Simulation summary

compound & symmetry & theory & result \\
\hline
CaAgP & P2$_1$/m, No. 11 & r2SCAN meta-GGA & hull distance 7 meV atom⁻¹; energy of cohesion 3.65 eV per atom; ρ 4.97 g/cm³ \\
K3V2MoO8 & P-3m1 & r2SCAN+U & average partial charge on potassium by Bader partitioning 0.86 e; average partial charge on vanadium by Bader partitioning 2.24 e; average partial charge on molybdenum by Bader partitioning 2.11 e; average partial charge on oxygen by Bader partitioning -1.15 e \\
AgBrF$_3$ & P1, No. 1 & r2SCAN+rVV10 & Br–F nearest-neighbor distance 1.83 Å; Ag–F nearest-neighbor distance 2.06 Å \\
Sr8As5Br & I-4 & r2SCAN+rVV10 & calculated smallest valence-to-conduction band separation at the same k-point 1.67 eV \\